Simulation summary

LC-ωPBE-D3(BJ)/SMD//B3LYP-D4 run on aqueous cleavage of the Si-O bond of Si(OH)3-OAl(OH)3⁻ (a cluster model of a silicate of Al) by acid hydrolysis with H3O⁺, 3 additional explicit water molecules, 1 M etchant, associative mechanism (remark: this method missed its lab check; includes the metal's uptake of water; the metal may hold too few waters; forms with a further bridge, which can be much lower, were left out) finished: Gibbs free energy change for forming the intermediate adduct from the separated reactants at 25 °C = 51.0 kJ mol⁻¹, free energy of the second transition state (Si–O bond breaking and 2 hydrogen transfers) with respect to the isolated reactants at 25 °C = 62.2 kJ mol⁻¹, Gibbs energy ΔG of the post-reactive complex relative to the reactants at infinite separation (25 °C) = 4.8 kJ mol⁻¹